When the etch step (*Si)(*SiF)2SiF + F2(g) → (*Si)(*SiF)SiF2 + *SiF2 (F2 breaking the Si-Si chain bond) on F-terminated Si(110) (one F per surface Si atom) (1.25 nm² cell) is calculated with rev-vdW-DF2//r²SCAN+rVV10 (remark: r2SCAN+rVV10 missed its lab check on barriers; a lower path may exist; for an etchant aimed at that atom, though a free one may go elsewhere; the molecule's second half may instead land elsewhere or escape), the reverse barrier height is 6.46 eV.